bare Ru(0001) versus amorphous HfO2 with 6.7 OH per nm², initial uptake of (cyclopentadienyl)tris(dimethylamido)hafnium after the inhibitor butylamine (100 Pa; a layer with a one-molecule gap in each cell wherever it stays), precursor at 10 Pa; transition-state theory on optB88-vdW//r2SCAN+rVV10 (no better than guessing on published processes) (remark: r2SCAN+rVV10 missed its lab check on sticking probabilities; first steps on ideal surfaces, not a film's selectivity; one patch of a glass that a learned potential made; this approach missed its lab check on selectivity; uptake on Ru(0001) may be too high); base-10 logarithm of the uptake rate on Ru(0001) relative to HfO2 at 150 °C: 0.0